Simulation summary

* LuCr2Ga [Fm-3m, No. 225]: r2SCAN+rVV10, averaged at 300 K ⟨mh*⟩ 0.70 m_e